Computed values

Within GGA-PBEsol, the (1 0 0) surface of K2HOBr in #11 (t_film = 19.0 Å) is found to have a surface energy per unit area of 0.19 J/m2.
Within vdW-DF3-opt1, the (1 0 0) surface of ZrCoBC in #129 (t_film = 8.4 Å) (remark: doubtful: it includes the strain energy of another functional's geometry) is found to have a surface energy per unit area of 3.18 J/m2.
The (10-11) surface of Pd2CuSn4 in R-3m (3.7 Å film) was studied in HSE06 (remark: doubtful: it includes the strain energy of another functional's geometry), where its surface energy per unit area equals 0.69 J/m2.
Within PET-OMat-S (machine-learned potential), the (110) surface of TaZn8 in I4/mmm (11.6 Å film) is found to have a surface energy per unit area of 0.93 J/m2.
The (0 0 1) surface of Mg5Pt6Al in #71 (t_film = 12.4 Å) was studied in GGA-PBEsol, where its surface energy per unit area equals 1.59 J/m2.
Within rMS-RPBEl, the (1 1 0) surface of ScTiIrNi in #216 (t_film = 6.6 Å) (remark: doubtful: it includes the strain energy of another functional's geometry) is found to have a surface energy per unit area of 1.56 J/m2.
The (1 1 0) surface of TiIrCoSi in #216 (t_film = 10.4 Å) was studied in LDA (remark: not the ground state; doubtful: it includes the strain energy of another functional's geometry), where its surface energy per unit area equals 1.86 J/m2.
Within mBEEF, the (0 1 0) surface of Pb3SeTe2 in #15 (t_film = 20.2 Å) (remark: doubtful: it includes the strain energy of another functional's geometry) is found to have a surface energy per unit area of 0.27 J/m2.
Within GGA-PBEsol, the (1 1 0) surface of Ta2CN in #36 (t_film = 8.2 Å) is found to have a surface energy per unit area of 3.10 J/m2.
The (100) surface of HfTa2Ge2 in P4/mbm (6.9 Å film) was studied in r2SCAN+SOC (remark: doubtful: it includes the strain energy of another functional's geometry), where its surface energy per unit area equals 2.38 J/m2.
Within optB86b-vdW, the (001) surface of VPd in P4/nmm (17.8 Å film) (remark: doubtful: it includes the strain energy of another functional's geometry) is found to have a surface energy per unit area of 1.92 J/m2.
The (0 0 1) surface of Y2Ta2C3 in #12 (t_film = 5.4 Å) was studied in HSE12s (remark: doubtful: it includes the strain energy of another functional's geometry), where its surface energy per unit area equals 2.11 J/m2.
Within GGA-PBEsol, the (0 1 0) surface of MgHgS2 in #8 (t_film = 4.1 Å) is found to have a surface energy per unit area of 0.36 J/m2.
The (1 1 0) surface of TiRu3RhAl3 in #99 (t_film = 6.4 Å) was studied in GGA-PBEsol, where its surface energy per unit area equals 2.53 J/m2.
Within GGA-PBEsol, the (0001) surface of Ca3WN3 in P63/m (10.0 Å film) (remark: doubtful: the reference from which the result counts may be unsound) is found to have a surface energy per unit area of 0.69 J/m2.
The (11-20) surface of WC-type hafnium monosulfide (t_film = 6.7 Å) was studied in LDA (remark: doubtful: it includes the strain energy of another functional's geometry), where its surface energy per unit area equals 2.13 J/m2.
The (0 1 0) surface of Ag2SnSe3 in #43 (t_film = 12.8 Å) was studied in MS0 (remark: doubtful: it includes the strain energy of another functional's geometry), where its surface energy per unit area equals 0.28 J/m2.
The (0 0 1) surface of Y3Cu2Zn4 in #12 (t_film = 7.6 Å) was studied in HSE06 (remark: doubtful: it includes the strain energy of another functional's geometry), where its surface energy per unit area equals 1.12 J/m2.
The (0 1 0) surface of BaCuBiSe3 in #11 (t_film = 10.4 Å) was studied in N12 (remark: doubtful: it includes the strain energy of another functional's geometry), where its surface energy per unit area equals 0.40 J/m2.
The (1 1 0) surface of Ti2NbCo in #123 (t_film = 6.4 Å) was studied in r²SCAN, where its surface energy per unit area equals 2.12 J/m2.
The (0 0 1) surface of TiVSi4 in #12 (t_film = 21.2 Å) was studied in r²SCAN, where its surface energy per unit area equals 1.36 J/m2.
Within optB88-vdW, the (1 0 0) surface of WPtAu in #129 (t_film = 9.7 Å) (remark: doubtful: it includes the strain energy of another functional's geometry) is found to have a surface energy per unit area of 2.25 J/m2.
The (1 0 0) surface of Cs3PtO4 in #139 (t_film = 13.5 Å) was studied in r²SCAN, where its surface energy per unit area equals 0.43 J/m2.
Within HSE12, the (10-10) surface of CsKNa2Te2 in P-3m1 (4.6 Å film) (remark: doubtful: it includes the strain energy of another functional's geometry) is found to have a surface energy per unit area of 0.42 J/m2.
Within HSE06, the (0 0 1) surface of Sc2FeC2 in #12 (t_film = 10.8 Å) (remark: doubtful: it includes the strain energy of another functional's geometry) is found to have a surface energy per unit area of 2.27 J/m2.
Within HSE06, the (1 1 0) surface of Sc3PdO in #63 (t_film = 12.7 Å) (remark: doubtful: it includes the strain energy of another functional's geometry) is found to have a surface energy per unit area of 1.35 J/m2.
Within SOGGA, the (1 0 0) surface of LaZrCu in #63 (t_film = 10.1 Å) (remark: doubtful: it includes the strain energy of another functional's geometry) is found to have a surface energy per unit area of 1.27 J/m2.
Within PET-OMat-S (machine-learned potential), the (0 0 1) surface of VSnS4 in #14 (t_film = 12.4 Å) is found to have a surface energy per unit area of 0.13 J/m2.
The (1 0 0) surface of SrLaSi3 in #63 (t_film = 9.0 Å) was studied in r²SCAN, where its surface energy per unit area equals 1.10 J/m2.
Within HSE06, the (100) surface of Ag2SnS2Te in Cmc21 (12.3 Å film) is found to have a surface energy per unit area of 0.13 J/m2.
The (1 1 0) surface of Nb3MoRu in #63 (t_film = 8.7 Å) was studied in HSE06 (remark: doubtful: it includes the strain energy of another functional's geometry), where its surface energy per unit area equals 3.01 J/m2.
The (11-20) surface of HfZrN in P3m1 (14.5 Å film) was studied in r²SCAN, where its surface energy per unit area equals 2.19 J/m2.